Calculated properties

Formula  Symmetry  System  Functional  Result
antifluorite Li₂S  -  +2.4% biaxial (111) strain at constant perpendicular cell length  HSE06@PBE  calculated lowest direct band-gap energy E_dir 5.078 eV
cubic ScAg₂Al  Fm3̄m, No. 225  -  DFT (r2SCAN)  N(E) within ~0.2 eV of E_F 0.373 states/eV per atom; average band velocity magnitude at E_F 6.369 10⁵ m/s